Computed values

With PET-OMat-S (machine-learned potential), we obtain for monoclinic GeIr$_3$PdSi$_3$ [Pm, no. 6] a softest optical mode frequency at q = 0 (negative if unstable) of 77.26 cm-1.
With PET-OMAD-S (machine-learned potential), we obtain for a sheet of GeBi2Te4 (+0.5% biaxial strain in its plane) a softest optical mode frequency at q = 0 (negative if unstable) of 29.00 cm-1.
Calculations on Hg3GaN [Pm-3m] with SevenNet-0 (machine-learned potential) yield a softest optical mode frequency at q = 0 (negative if unstable) of -155.1 cm-1.
Calculations on trigonal Ga$_5$N$_6$Y [P3m1, no. 156] with PET-MAD-S 1.6 (machine-learned potential) yield a softest optical mode frequency at q = 0 (negative if unstable) of 26.81 cm-1.